DFT results

Calculations on TeS2O8 in C2/m, #12 with r2SCAN+rVV10 yield a field gradient Vzz (Te) of 12.1 ×10²¹ V/m², a field gradient's asymmetry (Te) of 0.62, a field gradient Vzz (S) of -4.76 ×10²¹ V/m², a field gradient's asymmetry (S) of 0.12, a quadrupole coupling size (S) of 7.99 MHz and a highest NQR line (S) of 4.00 MHz.

Calculations on Ba2MgSbO6 in R-3m, #166 with r²SCAN yield a field gradient Vzz (Sb) of -1.05 ×10²¹ V/m², a field gradient's asymmetry (Sb) of 0.00, a quadrupole coupling size (Sb) of 13.8 MHz and a highest NQR line (Sb) of 4.14 MHz.

With r²SCAN, we obtain for ZrNbCu2Si4 in P4mm, #99 a field gradient Vzz (Zr) of 1.50 ×10²¹ V/m², a field gradient's asymmetry (Zr) of 0.00, a quadrupole coupling size (Zr) of 6.37 MHz, a highest NQR line (Zr) of 1.91 MHz, a field gradient Vzz (Nb) of -3.15 ×10²¹ V/m² and a field gradient's asymmetry (Nb) of 0.00.

Calculations on Ba2RhSbN in P4/mmm, #123 with r2SCAN+rVV10 yield a field gradient Vzz (Sb) of 40.5 ×10²¹ V/m², a field gradient's asymmetry (Sb) of 0.00, a quadrupole coupling size (Sb) of 532 MHz, a highest NQR line (Sb) of 160 MHz, a field gradient Vzz (N) of -6.39 ×10²¹ V/m² and a field gradient's asymmetry (N) of 0.00.

With r2SCAN+rVV10, we obtain for Cs2RbBi2Cl9 in P321, #150 a field gradient Vzz (Cs) of 1.76 ×10²¹ V/m², a field gradient's asymmetry (Cs) of 0.00, a quadrupole coupling size (Cs) of 0.146 MHz, a highest NQR line (Cs) of 0.031 MHz, a field gradient Vzz (Rb) of 0.49 ×10²¹ V/m² and a field gradient's asymmetry (Rb) of 0.00.

Calculations on Hf2NbRu3 in P4/mmm, #123 with r²SCAN yield a field gradient Vzz (Hf) of -0.43 ×10²¹ V/m², a field gradient's asymmetry (Hf) of 0.00, a quadrupole coupling size (Hf) of 35.1 MHz, a highest NQR line (Hf) of 7.53 MHz, a field gradient Vzz (Nb) of 0.58 ×10²¹ V/m² and a field gradient's asymmetry (Nb) of 0.00.

Calculations on Pd6Au3Te in P21/m, #11 with r²SCAN yield a field gradient Vzz (Te) of 7.11 ×10²¹ V/m² and a field gradient's asymmetry (Te) of 0.45.

Calculations on LaRh2Ga9 in P6/mmm, #191 with r²SCAN yield a field gradient Vzz (La) of -1.81 ×10²¹ V/m², a field gradient's asymmetry (La) of 0.00, a quadrupole coupling size (La) of 9.02 MHz, a highest NQR line (La) of 1.93 MHz, a field gradient Vzz (Rh) of -1.05 ×10²¹ V/m² and a field gradient's asymmetry (Rh) of 0.00.

With r²SCAN, we obtain for BiHP4O12 in P-1 a field gradient Vzz (Bi) of -10.4 ×10²¹ V/m², a field gradient's asymmetry (Bi) of 0.96, a quadrupole coupling size (Bi) of 106 MHz, a highest NQR line (Bi) of 16.3 MHz, a field gradient Vzz (H) of 3.12 ×10²¹ V/m² and a field gradient's asymmetry (H) of 0.11.

Calculations on YPt2B2C in I4/mmm, #139 with r²SCAN yield a field gradient Vzz (Y) of 1.05 ×10²¹ V/m², a field gradient's asymmetry (Y) of 0.00, a field gradient Vzz (B) of -1.82 ×10²¹ V/m², a field gradient's asymmetry (B) of 0.00, a quadrupole coupling size (B) of 1.79 MHz and a highest NQR line (B) of 0.895 MHz.

Calculations on PtC10N2H8Cl4 in P-1, #2 with r2SCAN+rVV10 yield a field gradient Vzz (N) of -3.69 ×10²¹ V/m², a field gradient's asymmetry (N) of 0.09, a quadrupole coupling size (N) of 1.82 MHz and a highest NQR line (N) of 1.41 MHz.

With r2SCAN+rVV10, we obtain for La4CuAu2Sb8 in I-42m, #121 a field gradient Vzz (La) of 1.47 ×10²¹ V/m², a field gradient's asymmetry (La) of 0.84, a quadrupole coupling size (La) of 7.34 MHz, a highest NQR line (La) of 1.46 MHz, a field gradient Vzz (Cu) of -0.79 ×10²¹ V/m² and a field gradient's asymmetry (Cu) of 0.00.

Calculations on CaMg3Pd in Pnma, #62 with r²SCAN yield a field gradient Vzz (Ca) of 1.96 ×10²¹ V/m², a field gradient's asymmetry (Ca) of 0.59, a quadrupole coupling size (Ca) of 1.93 MHz, a highest NQR line (Ca) of 0.399 MHz, a field gradient Vzz (Pd) of -2.86 ×10²¹ V/m² and a field gradient's asymmetry (Pd) of 0.14.

With r²SCAN, we obtain for LaAsS in I4/mmm a field gradient Vzz (La) of 3.88 ×10²¹ V/m², a field gradient's asymmetry (La) of 0.00, a quadrupole coupling size (La) of 19.3 MHz, a highest NQR line (La) of 4.14 MHz, a field gradient Vzz (As) of -36.5 ×10²¹ V/m² and a field gradient's asymmetry (As) of 0.17.

Calculations on SeO2 in P42/mbc with r2SCAN+rVV10 yield a field gradient Vzz (Se) of -39.4 ×10²¹ V/m² and a field gradient's asymmetry (Se) of 0.23.

Calculations on BaMg2 in P63/mmc, #194 with r²SCAN yield a field gradient Vzz (Ba) of 1.60 ×10²¹ V/m², a field gradient's asymmetry (Ba) of 0.00, a quadrupole coupling size (Ba) of 9.10 MHz and a highest NQR line (Ba) of 4.55 MHz.

With r2SCAN+rVV10, we obtain for Rb2Ag2SrI6 in C2/m a field gradient Vzz (Sr) of 2.09 ×10²¹ V/m², a field gradient's asymmetry (Sr) of 0.92, a quadrupole coupling size (Sr) of 15.4 MHz and a highest NQR line (Sr) of 2.39 MHz.

Calculations on Ag2Au5Sb in Cmmm, #65 with r²SCAN yield a field gradient Vzz (Sb) of 8.03 ×10²¹ V/m², a field gradient's asymmetry (Sb) of 0.64, a quadrupole coupling size (Sb) of 105 MHz and a highest NQR line (Sb) of 29.6 MHz.

With r²SCAN, we obtain for CaPdSb in P-6m2, #187 a field gradient Vzz (Ca) of 0.04 ×10²¹ V/m², a field gradient Vzz (Pd) of 11.7 ×10²¹ V/m², a field gradient's asymmetry (Pd) of 0.00, a quadrupole coupling size (Pd) of 186 MHz, a highest NQR line (Pd) of 55.9 MHz and a field gradient Vzz (Sb) of 16.6 ×10²¹ V/m².

Calculations on ScSiTe3 in P-31m, #162 with r2SCAN+rVV10 yield a field gradient Vzz (Sc) of -0.97 ×10²¹ V/m², a field gradient's asymmetry (Sc) of 0.00, a quadrupole coupling size (Sc) of 5.14 MHz, a highest NQR line (Sc) of 1.10 MHz, a field gradient Vzz (Si) of -2.98 ×10²¹ V/m² and a field gradient's asymmetry (Si) of 0.00.

Calculations on TiZn2Ga in P4/mmm, #123 with r²SCAN yield a field gradient Vzz (Ti) of 0.26 ×10²¹ V/m², a field gradient's asymmetry (Ti) of 0.00, a quadrupole coupling size (Ti) of 1.57 MHz, a highest NQR line (Ti) of 0.336 MHz, a field gradient Vzz (Zn) of 4.47 ×10²¹ V/m² and a field gradient's asymmetry (Zn) of 0.22.

Calculations on SrAuZnGe2 in I-4m2, #119 with r²SCAN yield a field gradient Vzz (Sr) of 0.47 ×10²¹ V/m², a field gradient's asymmetry (Sr) of 0.00, a quadrupole coupling size (Sr) of 3.49 MHz, a highest NQR line (Sr) of 0.582 MHz, a field gradient Vzz (Zn) of -2.99 ×10²¹ V/m² and a field gradient's asymmetry (Zn) of 0.00.

With r²SCAN, we obtain for V6GaAl2 in P-1, #2 a field gradient Vzz (Ga) of -8.72 ×10²¹ V/m², a field gradient's asymmetry (Ga) of 0.27, a quadrupole coupling size (Ga) of 36.1 MHz, a highest NQR line (Ga) of 18.2 MHz, a field gradient Vzz (Al) of -1.76 ×10²¹ V/m² and a field gradient's asymmetry (Al) of 0.17.

With r²SCAN, we obtain for Lu2NS in P63/mmc a field gradient Vzz (Lu) of -0.44 ×10²¹ V/m², a field gradient's asymmetry (Lu) of 0.00, a quadrupole coupling size (Lu) of 37.3 MHz, a highest NQR line (Lu) of 7.99 MHz, a field gradient Vzz (N) of 0.13 ×10²¹ V/m² and a field gradient's asymmetry (N) of 0.00.

Calculations on Sr2Pt5Ga4 in Fmmm, #69 with r²SCAN yield a field gradient Vzz (Sr) of -3.51 ×10²¹ V/m², a field gradient's asymmetry (Sr) of 0.55, a quadrupole coupling size (Sr) of 25.9 MHz, a highest NQR line (Sr) of 4.20 MHz, a field gradient Vzz (Ga) of -9.12 ×10²¹ V/m² and a field gradient's asymmetry (Ga) of 0.55.

Calculations on TaPd12Zn3 in P4/mmm, #123 with r²SCAN yield a field gradient Vzz (Ta) of -1.66 ×10²¹ V/m², a field gradient's asymmetry (Ta) of 0.00, a quadrupole coupling size (Ta) of 127 MHz and a highest NQR line (Ta) of 27.3 MHz.

Calculations on La2CuZn3 in Pmm2, #25 with r²SCAN yield a field gradient Vzz (Cu) of 8.32 ×10²¹ V/m², a field gradient's asymmetry (Cu) of 0.06, a quadrupole coupling size (Cu) of 44.3 MHz and a highest NQR line (Cu) of 22.1 MHz.

With r2SCAN+rVV10, we obtain for KBeGaCl4 in P21/m, #11 a field gradient Vzz (K) of -1.26 ×10²¹ V/m², a field gradient's asymmetry (K) of 0.42, a quadrupole coupling size (K) of 1.84 MHz, a highest NQR line (K) of 0.948 MHz, a field gradient Vzz (Be) of 0.065 ×10²¹ V/m² and a field gradient's asymmetry (Be) of 0.85.

With r²SCAN, we obtain for Y2Ni2Ag in Cmmm a field gradient Vzz (Y) of 3.59 ×10²¹ V/m², a field gradient's asymmetry (Y) of 0.85, a field gradient Vzz (Ni) of 4.84 ×10²¹ V/m², a field gradient's asymmetry (Ni) of 0.35, a quadrupole coupling size (Ni) of 19.0 MHz and a highest NQR line (Ni) of 9.66 MHz.

Calculations on Rb2LiPdBr6 in R-3m, #166 with r2SCAN+rVV10 yield a field gradient Vzz (Li) of 0.02 ×10²¹ V/m².

Calculations on Sr2YPaN4 in P2/m, #10 with r²SCAN yield a field gradient Vzz (Y) of 6.27 ×10²¹ V/m², a field gradient's asymmetry (Y) of 0.64, a field gradient Vzz (Pa) of 38.3 ×10²¹ V/m² and a field gradient's asymmetry (Pa) of 0.05.

With r²SCAN, we obtain for FeCo14Ni in Amm2, #38 a field gradient Vzz (Fe) of 0.85 ×10²¹ V/m², a field gradient's asymmetry (Fe) of 0.29, a field gradient Vzz (Ni) of 1.67 ×10²¹ V/m², a field gradient's asymmetry (Ni) of 0.02, a quadrupole coupling size (Ni) of 6.53 MHz and a highest NQR line (Ni) of 3.27 MHz.